We ran BEEF-vdW on substitutional Ta on the Zr site (site 1 of 2) in HfZrMoN3 (P-6m2, No. 187) (1 of 8 replaced) (remark: doubtful: it includes the strain energy of another functional's geometry) and found that its substitution energy E_sub is 1.06 eV.
When the (11-20) surface of BaCaAu2As2 (P-3m1) (6.7 Å film) is calculated with HSE06 (remark: doubtful: it includes the strain energy of another functional's geometry), the surface energy σ is 0.78 J/m^2.
We ran GGA-PBEsol on Ag4TeS5 (I4/m, No. 87) and found that its density of states within about 0.4 eV of the Fermi energy is 0.450 states/eV per atom.
When an A-type Y2O3(10-11) slab (P-3m1, No. 164) (22.1 Å thick layer) is calculated with HSE06, the surface energy σ is 1.98 J/m^2. Experiment gives Y2O3 (cubic, Ia-3) a mean surface energy of 1.66 J/m² (surface enthalpy).